Simulation summary

Compound, Space group, Case, Method, Result
Ir4CuGa3, I4/mmm, (116) surface, DFT-r2SCAN, work function Φ 4.91 eV
inverse perovskite Sr₃GeO, "Pnma, no. 62", -, "HSE06, with r2SCAN's spin-orbit correction", calculated bandgap of the PV cell absorber 0.69 eV
CaSbO₂I, "Cmcm, no. 63", -, r2SCAN+rVV10, magnetization M 0.00 Bohr magnetons per atom
V₃MoO₆, "R3, no. 146", -, r2SCANh, volume per atom 10.4 Å³/atom
Na₅Hf₂F₁₃, "C2/m, no. 12", -, DFT-HSE06, calculated E_gap 9.02 eV
orthorhombic perovskite SrZrO₃, "Pnma, no. 62", -, DFT-HSE06, calculated smallest valence-to-conduction band separation at the same k-point 5.34 eV
ZrFe₄As₂, "Pnnm, no. 58", -, DFT-r2SCAN, magnetization M 1.40 Bohr magnetons per atom
CeHfNi₂, "Amm2, no. 38", -, DFT-r2SCAN, density ρ 10.17 g cm⁻³; energy above the convex hull of competing phases 116 meV/atom; cohesive energy Ec 5.24 eV atom⁻¹; density of states at the Fermi energy 0.80 per eV per atom
FeP₄O₁₁, "P1̄, no. 2", -, r2SCAN+U, density ρ 2.90 g cm⁻³; energy above the convex hull of competing phases -5 meV/atom
CuGa₂AsSe₂, "I4̄m2, no. 119", -, DFT-HSE06, calculated smallest valence-to-conduction band separation at the same k-point 0.94 eV
MgSnO3, R3c, -, DFT-r2SCAN, shear modulus of elasticity 99 GPa; Young's modulus 250 GPa
CuMg₂AlSe₄, "I4̄2m, no. 121", -, DFT-r2SCAN, density ρ 3.97 g cm⁻³; energy above the convex hull of competing phases 18 meV/atom; cohesive energy Ec 3.73 eV atom⁻¹